DFT results

Formula	Symmetry	Case	Method	Remark	Surface energy per unit area [J/m2]
LiGaO2 (lithium metagallate)	P4/mmm	(110) surface plane, slab thickness = 6.4 Å	r2SCAN	doubtful: it includes the strain energy of another functional's geometry	0.7